Calculated properties

crystal & symmetry & case & method & remark & result \\
\hline
zinc-blende InP & F-43m & Zn on In's site & DD-RSH-CAM & this method missed its lab check & max. stable charge state q 0.00 e; lowest stable net charge -1 e \\
alpha-SnO & P4/nmm, #129 & Au at an interstitial site & r2SCAN+rVV10 with HSE06 band edges & a lower state may be missing; a further charge may be stable; this method missed its lab check & max. stable charge state q 1 e; lowest stable net charge 0.00 e \\
zincblende InSb & F$\bar{4}$3m, #216 & F substitutional on Sb & HSE06 hybrid DFT & a charge may not be stable; this method missed its lab check & max. stable charge state q 2 e; lowest stable net charge 0.00 e \\
ordered Sc$_{0.125}$Al$_{0.875}$N & Cm, #8 & Ag substitutional on Sc, ordered alloy & HSE06 hybrid DFT & a charge may not be stable; the carriers may be the host's own & max. stable charge state q 4 e \\
tetragonal PbTiO$_3$ & P4mm, #99 & Zr substitutional on Pb & r2SCAN with HSE06 band edges & a further charge may be stable & max. stable charge state q 2 e; lowest stable net charge 0.00 e \\
wurtzite AlN & - & Mg substitutional on Al & DD-RSH-CAM & a further charge may be stable; this method missed its lab check & max. stable charge state q 0.00 e; lowest stable net charge -1 e \\
zincblende Ge$_{0.5}$Si$_{0.5}$ & F$\bar{4}$3m, #216 & P substitutional on Si & HSE06 hybrid DFT & a further charge may be stable; this method missed its lab check & max. stable charge state q 1 e; lowest stable net charge 0.00 e \\
wurtzite ZnO & P63mc & Na on Zn's site & HSE06 hybrid DFT & a lower state may be missing; a further charge may be stable; not checked against measurements & max. stable charge state q 0.00 e; lowest stable net charge -1 e \\
rutile TiO2 & P42/mnm & K on Ti's site & r2SCAN with HSE06 band edges & - & max. stable charge state q 1 e; lowest stable net charge -3 e \\
ordered PbZr$_{0.5}$Ti$_{0.5}$O$_3$ & R3m, #160 & Hf substitutional on Pb, at the 3a Wyckoff position with 9 O nearest neighbours, average distance 2.77 Å & HSE06 hybrid DFT & a lower state may be missing; a further charge may be stable & max. stable charge state q 2 e; lowest stable net charge 0.00 e \\
Bi on W's site in free-standing monolayer 2H-WS2 & - & - & HSE06 hybrid DFT & - & upper limit of the stable charge-state range 1 e; lower end of the range of stable charges -1 e \\
2H-WSe2 & P63/mmc & interstitial C & r2SCAN+rVV10 with HSE06 band edges & a lower state may be missing; a charge may not be stable & max. stable charge state q 1 e \\
As$_2$Se$_3$ & C2/m, #12 & Ge substitutional on Se, 4i site, CN = 3 (As), mean d = 2.64 Å & HSE06 hybrid DFT & a further charge may be stable; a lower state may be missing; this method missed its lab check & max. stable charge state q 0.00 e; lowest stable net charge -2 e \\
hexagonal BN & - & F at an interstitial site & r2SCAN+rVV10 with HSE06 band edges & a lower state may be missing; a further charge may be stable & max. stable charge state q 0.00 e; lowest stable net charge -1 e \\
ordered Ge$_{0.25}$Si$_{0.75}$ & P$\bar{4}$m2, #115 & Co at an interstitial site, ordered alloy & HSE06 hybrid DFT & a lower state may be missing; a further charge may be stable; this method missed its lab check & max. stable charge state q 1 e; lowest stable net charge 0.00 e \\
MgO & Fm$\bar{3}$m, #225 & As substitutional on O & r2SCAN with HSE06 band edges & a further charge may be stable; this method missed its lab check & max. stable charge state q 5 e; lowest stable net charge -1 e \\